DFT results

Formula & Space group & Case & Method & Remark & Result \\
\hline
ZrP & Fm-3m & - & r²SCAN + Boltzmann transport & this method missed its lab check; the mean free path is too short for Boltzmann transport to be reliable & intrinsic (phonon-limited) resistivity ρ at 295 K 27.7 μΩ·cm; intrinsic (phonon-limited) resistivity ρ at 373 K 35.4 μΩ·cm; intrinsic (phonon-limited) resistivity ρ at 673 K 62.9 μΩ·cm \\
gas-phase reaction YCp2(SMe) → YCp2 + SMe & - & - & ωB97M(2)//PBE0-D3(BJ) & not checked against measurements & bond dissociation enthalpy (BDE) at 298 K 379.2 kJ mol⁻¹ \\
titanium disilicide & Fddd & vacancy-assisted rhodium migration, substitutional on the Ti site, paired with a Ti vacancy, a < b < c setting, chemical potentials limited by the elemental phases or spontaneous vacancy formation, competing compounds neglected & PBEsol on r²SCAN geometries & the same calculation in r2SCAN missed its lab check; an upper bound; diffusion in real samples may be far faster & Ti-rich activation energy for diffusion via equilibrium vacancies 7.84 eV; Si-rich activation energy for diffusion via equilibrium vacancies 5.83 eV \\
non-crystalline In–Ga–Zn oxide with [In]:[Ga]:[Zn] = 4:1:1 & - & In atom (neighbours O at 2.11, 2.15, 2.16, 2.17 and 2.20 Å; nearest metal Ga at 3.22 Å; 6.38 Å from the defect) at an O vacancy holding one H (charge 0; as H on metal; the missing O was bonded to 2 In, 1 Ga and 1 Zn; nearest metals Zn at 2.0 Å, In at 2.3 Å, In at 2.3 Å, Ga at 2.3 Å and Ga at 3.3 Å) & r2SCAN & not checked against measurements; a learned potential made the glass; it may ionize in a larger cell; this method's Ga and In couplings were 30 to 70% too small in two measured radicals; the isotropic part lacks core polarization; this form is never the stable one in HSE06 & isotropic hyperfine parameter a for In-115 138 MHz; smallest-magnitude principal value of the ¹¹⁵In hyperfine tensor 136 MHz; intermediate-magnitude principal value of the ¹¹⁵In hyperfine tensor 136 MHz; largest-magnitude principal value of the ¹¹⁵In hyperfine tensor 143 MHz \\